Calculated properties

Within DFT-PBEsol, lithium on the copper site (Li_Cu) in TiCuAl4 (I4/mmm) (1 in 4) is found to have an a-axis lattice constant of 6.310 Å, a c lattice constant of 5.557 Å, a doped-site bond distance d_avg, averaged over the 10 nearest neighbours of 2.695 Å and a relative variation of the volume per atom of 1.124 %. Si substituting for Sn in Cu2ZnSnSe4 (I-42m) (1 in 4) was studied in DFT-r2SCAN, where its a-axis lattice constant equals 5.649 Å, its c lattice constant equals 11.34 Å, its doped-site bond distance d_avg, averaged over the 4 nearest neighbours equals 2.333 Å and its relative variation of the volume per atom equals -2.201 %. Pb substituting for Te (next to 3 As) in Ge2As2Te5 (P-3m1) (5% Pb) was studied in r²SCAN+rVV10, where its a-axis lattice constant equals 4.112 Å, its c lattice constant equals 16.74 Å, its doped-site bond distance d_avg, averaged over the 3 nearest neighbours equals 2.911 Å and its relative variation of the volume per atom equals -0.848 %. Within DFT-r2SCAN, C substituting for P in MgPt5P (P4/mmm) (1 in 4) is found to have an a-axis lattice constant of 3.899 Å, a c lattice constant of 6.960 Å, a doped-site bond distance d_avg, averaged over the 8 nearest neighbours of 2.440 Å and a relative variation of the volume per atom of -0.588 %. AgCuTl2Cl6 (I4/mmm) was studied in DFT-r2SCAN, where its a-axis lattice constant equals 6.933 Å, its c lattice constant equals 10.26 Å, its D_calc equals 5.339 g cm⁻³, its average nearest-neighbour interatomic distance equals 2.556 Å and its minimum atomic pair distance r_min equals 2.264 Å. Within DFT-r2SCAN, In5Ga2AsSb6 (Cm) is found to have an a-axis lattice constant of 7.805 Å, a unit cell dimension b of 4.505 Å and a c lattice constant of 25.96 Å. Fe2PtAu (P4/mmm) was studied in DFT-PBEsol, where its a-axis lattice constant equals 2.710 Å, its c lattice constant equals 7.570 Å, its D_calc equals 15.05 g cm⁻³, its average nearest-neighbour interatomic distance equals 2.661 Å and its minimum atomic pair distance r_min equals 2.645 Å. Nb substituting for Zn in ilmenite-type ZnSnO3 (R-3) (1 in 8) was studied in DFT-r2SCAN, where its a-axis lattice constant equals 5.357 Å, its c lattice constant equals 14.28 Å, its doped-site bond distance d_avg, averaged over the 6 nearest neighbours equals 2.022 Å and its relative variation of the volume per atom equals 3.803 %. Palladium on the indium site (Pd_In) in rock-salt InTe (1 in 27) was studied in DFT-r2SCAN, where its a-axis lattice constant equals 6.205 Å, its doped-site bond distance d_avg, averaged over the 6 nearest neighbours equals 2.888 Å and its relative variation of the volume per atom equals -1.576 %. Within HSE06+D3, chlorine on the sulfur site (Cl_S) (site 2 of 3) in P2S5 (C2/c) (1 in 40) is found to have an a-axis lattice constant of 12.51 Å, a unit cell dimension b of 6.555 Å, a c lattice constant of 9.953 Å, a ⟨dNN⟩ at the dopant site of 2.004 Å and a relative variation of the volume per atom of 2.486 %. Sn substituting for B in wurtzite BP (P63mc) (1 in 36) was studied in DFT-r2SCAN, where its a-axis lattice constant equals 3.221 Å, its c lattice constant equals 5.330 Å, its doped-site bond distance d_avg, averaged over the 4 nearest neighbours equals 2.334 Å and its relative variation of the volume per atom equals 2.575 %. Au substituting for Pt (site 3 of 4) in Mg2RuPt9 (P4/mmm) (1 in 18) was studied in DFT-r2SCAN, where its a-axis lattice constant equals 3.919 Å, its c lattice constant equals 11.84 Å, its doped-site bond distance d_avg, averaged over the 12 nearest neighbours equals 2.803 Å and its relative variation of the volume per atom equals 0.691 %. Within DFT-r2SCAN, selenium on the indium site (Se_In) in delafossite CuInO2 (R-3m) (1 in 7) is found to have an a-axis lattice constant of 3.310 Å, a c lattice constant of 17.47 Å, a doped-site bond distance d_avg, averaged over the 6 nearest neighbours of 2.099 Å and a relative variation of the volume per atom of 0.414 %. Within DFT-HSE06, Mg3Cd3Zn2O8 (C2/m) is found to have an a-axis lattice constant of 20.42 Å, a unit cell dimension b of 3.100 Å and a c lattice constant of 5.502 Å. Within DFT-r2SCAN, gallium on the indium site (Ga_In) (site 3 of 3) in Ca2In8Sn (Cmmm) (1 in 24) is found to have an a-axis lattice constant of 6.590 Å, a unit cell dimension b of 6.612 Å, a c lattice constant of 13.56 Å, a doped-site bond distance d_avg, averaged over the 10 nearest neighbours of 3.186 Å and a relative variation of the volume per atom of -0.883 %. Within r²SCAN+rVV10, Mg2CoBr6 (P-31m) is found to have an a-axis lattice constant of 6.561 Å, a c lattice constant of 6.208 Å, a D_calc of 4.212 g cm⁻³, an average nearest-neighbour interatomic distance of 2.613 Å and a mean interlayer spacing ⟨d⟩ of 6.208 Å. Within DFT-r2SCAN, chromium on the platinum site (Cr_Pt) in A15 Nb3Pt (1 in 8) is found to have an a-axis lattice constant of 5.164 Å, a doped-site bond distance d_avg, averaged over the 12 nearest neighbours of 2.840 Å and a relative variation of the volume per atom of -0.405 %. Sb substituting for Se (site 2 of 3) in Hf2Se3Te (Pm) (1 in 12) was studied in r²SCAN+D3(BJ), where its a-axis lattice constant equals 6.473 Å, its unit cell dimension b equals 3.805 Å, its c lattice constant equals 6.548 Å, its doped-site bond distance d_avg, averaged over the 3 nearest neighbours equals 2.899 Å and its relative variation of the volume per atom equals 0.048 %. AuCu4 (I4/mmm) was studied in DFT-r2SCAN, where its a-axis lattice constant equals 2.748 Å, its c lattice constant equals 16.91 Å, its D_calc equals 11.73 g cm⁻³, its average nearest-neighbour interatomic distance equals 2.530 Å and its minimum atomic pair distance r_min equals 2.473 Å. Within r²SCAN+D3(BJ), scandium on the tungsten site (Sc_W) (next to 6 Se) in TaWSSe3 (P3m1) (1 in 6) is found to have an a-axis lattice constant of 3.379 Å, a c lattice constant of 25.52 Å, a doped-site bond distance d_avg, averaged over the 6 nearest neighbours of 2.647 Å and a relative variation of the volume per atom of 1.960 %. Within DFT-PBEsol, a (001)-cut slab of SrNi2Ga2 (about 9 Å thick (on the ordered crystal's own axes)) is found to have an a-axis lattice constant of 5.601 Å, a unit cell dimension b of 10.34 Å, an average nearest-neighbour interatomic distance of 2.458 Å and a vertical distance between the top and bottom atoms of 8.373 Å. Ti2V3C4 (C2/m) was studied in DFT-PBEsol, where its a-axis lattice constant equals 9.722 Å, its unit cell dimension b equals 2.937 Å and its c lattice constant equals 7.217 Å. Within DFT-r2SCAN, antimony on the bismuth site (Sb_Bi) (6-fold site) in pilsenite (Bi4Te3) (25% Sb) is found to have an a-axis lattice constant of 4.432 Å, a c lattice constant of 43.41 Å, a doped-site bond distance d_avg, averaged over the 6 nearest neighbours of 3.121 Å and a relative variation of the volume per atom of -2.198 %. Silver on the rhodium site (Ag_Rh) in HfZrMoRh (F-43m) (1 in 8) was studied in DFT-r2SCAN, where its a-axis lattice constant equals 6.576 Å, its doped-site bond distance d_avg, averaged over the 8 nearest neighbours equals 2.901 Å and its relative variation of the volume per atom equals 0.823 %.